r²SCAN molecular dynamics predicts that one impact of a neutral 25 eV Ar atom on Si(111), with one Cl on each top Si atom (incident along the normal, on a line that passes 1.72 Å from Cl 2.1 Å above the top and 1.72 Å from Si at the top, slab at 0 K, at the moment of the greatest force on the projectile) (remark: one trajectory, not a mean) has a net force on the projectile of 23.1 eV/Å, an instantaneous distance of the projectile from the nearest silicon atom of 1.68 Å, a depth z of the projectile (z = 0 at the topmost host atom, z > 0 below) of -0.69 Å and a projectile kinetic energy of 2.59 eV.